RPBE at r2SCAN's lattice predicts that Si on Y's site in cubic Y2O3 in Ia-3 (charge -1, C1 symmetry) has a mean distance from Si to 3 O neighbours (for the defect's Si) of 1.715 Å.